First-principles data

[BEEF-vdW] wurtzite-stannite Cu2ZnSiS4, iodine dopant on a sulfur site (I_S) (site 2 of 3), sublattice concentration 1/16 (remark: doubtful: it includes the strain energy of another functional's geometry): substitution energy = 2.64 eV
[HSE06] CsRbHgF6 (P3m1), neutral interstitial hydrogen atom (H_i), cell size N_atoms = 27 (remark: doubtful: the cells may differ in a second way, such as a distortion that only some of them made, so their differences needn't come from the stated change): DOS near E_F (about ±0.4 eV) = 0.285 states/eV per atom
[mBEEF] Sc5Ru4In (P4/mmm): DOS near E_F (about ±0.2 eV) = 0.524 states/eV per atom
[HSE06] Mg4IrPdGe2 (P-6m2): DOS near E_F (about ±0.4 eV) = 0.165 states/eV per atom
[r2SCAN+SOC] NbGa (I4_1/amd), (101) facet, d_slab = 10.7 Å: DOS near E_F (about ±0.2 eV) = 0.495 states/eV per atom
[rev-vdW-DF2] V2Co2Au (P4/mbm): DOS near E_F (about ±0.2 eV) = 1.087 states/eV per atom
[HISS] Cd3Hg2S4Se (I-4m2): calculated bandgap = 1.38 eV
[HSE06] HgZnSn2Sb4 (I-4), In substituting for Sn (site 2 of 2), 1 in 8: calculated HOMO-LUMO energy gap ΔE_HL = 0.000 eV